Computed values

Compound & Case & Functional & Remark & Result \\
\hline
clean W(110) & reaction MoCp2H2 → MoH(C5H5)2* + H* (MoCp2H2 = bis(cyclopentadienyl)dihydridomolybdenum) at a full inhibitor layer of aniline (bound by aniline → C6H6N* + ½ H2; 2.0 per nm²), 1.48 nm² periodic slab, gas held at 10 Pa & transition-state theory on rev-vdW-DF2//r²SCAN+rVV10 & not checked against measurements; a spectator ligand has slipped on or left its metal; assumes that the H is carried off; from a constrained structure, not a true saddle; with estimated vibrations & common logarithm of the net per-site reaction rate in s⁻¹ at 150 °C, competition from other reactions ignored -3.2; common logarithm of the net per-site reaction rate in s⁻¹ at 250 °C, competition from other reactions ignored -2.0; common logarithm of the net per-site reaction rate in s⁻¹ at 350 °C, competition from other reactions ignored -1.8 \\
amorphous Si3N4 with 4.3 NH2 and 4.3 NH per nm² & inhibitor layer of dichlorodimethylsilane (bound by SiMe2Cl2 + H* → SiC2H6Cl* + HCl), 1.16 nm² cell & r²SCAN+rVV10 & this method missed its lab check on layers' densities and losses; one patch of a glass that a learned potential made; the slab has a lower form & differential reaction energy per molecule between coverages of 0 and 0.9 nm⁻² -0.20 eV; differential reaction energy per molecule between coverages of 0.9 and 1.7 nm⁻² 0.03 eV; differential reaction energy per molecule between coverages of 1.7 and 2.6 nm⁻² 0.23 eV; differential reaction energy per molecule between coverages of 2.6 and 3.4 nm⁻² 0.87 eV \\